Simulation summary

1. CsCl-type rubidium bromide (space group Pm-3m): DFT-PBEsol calculated band gap 4.08 eV; vs expt.: RbBr (rocksalt, Fm-3m): band gap 7.4 eV
2. CoPtNi2Cu2 (space group P3m1), 2 + 2 superlattice: DFT-PBEsol calculated band gap 0.00 eV
3. MoTe2, sheet, two layers, turned 180°, Te over Mo: DFT-PBE calculated band gap 0.98 eV
4. scandium aluminate (space group Pm-3m): DFT-r2SCAN calculated band gap 1.82 eV
5. CoPtNi4Cu2 (space group P3m1), 1 + 1 superlattice: DFT-PBE calculated band gap 0.00 eV
6. BiSbSTe2, sheet, two layers, turned 180°, Te over Te: DFT-HSE06 calculated band gap 0.85 eV
7. tungsten disulphide, sheet, two layers, turned 180°, S over W: HSE06@PBE calculated band gap 1.88 eV
8. TaNbC (space group P3m1): DFT-PBE calculated band gap 0.00 eV